Simulation summary

- monoclinic ScYTa2O8 (C2): LAK computed bandgap 4.49 eV
- monoclinic ordered Y3Sc0.5Al0.5N4 (C2/m): revPBE computed bandgap 0.24 eV
- monoclinic Ti4W3IrSi8 (Pm), under 8 GPa pressure: LDA computed bandgap 0.00 eV
- trigonal AuCu2I3 (P3m1), ε_[11-20] = -1.2%, uniaxial: GLLB-SC computed bandgap 1.38 eV